DFT results

At the LAK on r²SCAN geometries level, an O atom (bonded to 3 In and 1 Ga; 3.29 Å from the defect) at interstitial H (charge +1; as a hydroxyl; nearest metals Zn at 2.4 Å, Zn at 2.5 Å, In at 2.7 Å, Ga at 2.7 Å and Zn at 2.8 Å) in amorphous InGaZnO4 (cooled at 3 K/ps) (remark: such values missed their lab check; a learned potential made the glass; includes a lasting rearrangement of the glass) shows a ¹⁷O quadrupolar coupling constant C_Q of -2.51 MHz.